Calculated properties

| crystal | space group | case | method | remark | result |
|---|---|---|---|---|---|
| ZrCo3B2 | P6/mmm | - | LAK | not checked against measurements; the lattice has imaginary phonons at 295 K in one or more functionals | A_FS (sum of spin-up and spin-down) 27.0 Å⁻²; average Fermi velocity 4.77 ×10⁵ m/s; N(E_F) 0.466 states/(eV atom) |
| SiCl4 adsorbed on OH-terminated amorphous SiO2 (4.1 OH nm⁻²) | - | 0.69 intact molecules per nm² | r2SCAN+rVV10 | one small patch, and a learned potential made the glass; the surface is metastable, as it has a lower form | q_ads (Bader, net) 0.03 e; adsorbate-induced shift of the vacuum level -0.04 eV |
| Ge segregated at the Σ7 (21-30)[0001] symmetric tilt grain boundary in hcp Ru | - | areal solute density 1/0.61 nm⁻² | DFT (r2SCAN) | only its sign was checked against measurements; the host has moments that may be an artifact | Rice-Wang change in work of separation per solute atom, solute left in its as-cleaved position (negative if embrittling) -1.04 eV; segregation-induced change in ideal work of fracture per unit area, solute staying at its as-cleaved site -0.27 J/m2 |
| clean monoclinic HfO2(001) surface | - | intact adsorbed EtOH, surface concentration Γ = 0.95 nm⁻² | r2SCAN on r2SCAN+rVV10 geometries | the surface is metastable, as it has a lower form; at best metastable, as a reacted form is lower | adsorbate-induced vacuum level shift relative to the adsorbate-free surface -0.90 eV |
| thermally activated ALD of Ir on the (111) face of iridium by dosing (buta-1,3-diene)(cyclopentadienyl)iridium and then H2O2 | - | doses: 10 Pa for 2 s then 100 Pa for 10 s, with 5 s purges | a mean-field microkinetic model on rev-vdW-DF2 (worse than guessing on published processes) | this model missed its lab check; the model has no sink for the precursor's carbon, so any that stays limits growth; no sign that the precursor is stable; rests on which adsorbates are assumed to crowd each other; the precursor may go on decomposing, so the real window may end far lower; the film may be impure; near this end, the outcome rests on a by-product's vapour pressure, which is very unsure; near this end, etching may be this functional's error | top of the ALD temperature window over a 50 to 400 °C sweep 375 °C |
| PtAl | P213 | free-standing 0.34 nm thick (110) film, 6 atomic layers, both faces Al-terminated and cut 0.65 Å above the next Al/Pt layer, 300 K, current along [1-10] | PBEsol on rescaled r2SCAN geometries | not checked against measurements | width-normalised ballistic conductance for a chemical potential shift of -0.2 eV 2.16 G₀/nm; width-normalised ballistic conductance for a chemical potential shift of -0.1 eV 2.22 G₀/nm; width-normalised ballistic conductance for a chemical potential shift of +0.1 eV 2.78 G₀/nm; width-normalised ballistic conductance for a chemical potential shift of +0.2 eV 2.91 G₀/nm |
| Si(111), with one Cl on each top Si atom | - | etch step (*Si)3SiCl + Cl2(g) → (*Si)2SiCl2 + *SiCl (Cl2 breaking the Si-Si back bond), 1.15 nm² cell | r2SCAN+rVV10 | a ligand bridges two atoms, which the equation doesn't show | change in zero-point energy from the separated reactants to the product 0.04 eV |
| fcc-Rh(111)/rs-TiC(001)/fcc-Rh(111) with a 4-atomic-layer TiC film | - | stack listed bottom to top, 15:10:15 surface unit cells, maximum strain 1.4%, twist between close-packed rows of successive crystals 4° then 4°, leads twinned | DFT (r2SCAN) | an idealized interface | TiC/upper Rh interfacial interlayer spacing 2.15 angstrom; shortest C–Rh interatomic distance at the upper Rh/TiC interface 2.07 angstrom; shortest Ti–Rh interatomic distance at the upper Rh/TiC interface 2.49 angstrom |